Q: What does r²SCAN shifted to the HSE06 gap give for Ca₂CuH₆Li (#225)?
A: The direct absorption at 589 nm is 4.1 per μm and the efficiency of an ideal solar cell 0.5 μm thick by direct absorption is 13.9 %.